Simulation summary

crystal & space group & case & functional & result \\
\hline
Hf6SnSiO16 & C2/m & - & SevenNet-0 (machine-learned potential) & transverse speed of sound in a polycrystal 3.322 km/s; elastic Debye temperature 481.3 K \\
monoclinic Al3P2As & #8 & - & MACE-MPA-0 (machine-learned potential) & shear modulus (Hill average) 41.28 GPa; Young's modulus (Hill average) 107.9 GPa; highest zone-centre vibration of the computed cell 427.4 cm⁻¹ \\
monoclinic ordered Ta0.75Nb0.25Bi & #5 & - & PBEsol & density of states within about 0.4 eV of the Fermi level 0.345 states/eV per atom; energy of mixing from NbBi and TaBi in the I41md structure -1.549 meV/atom \\
Ga2CS & Cm & neutral Ga interstitial, under +3.6% of biaxial strain in the (10-10) plane (on the ordered crystal's own axes), 32-atom cell & PBEsol & largest shift of a host atom 0.209 Å \\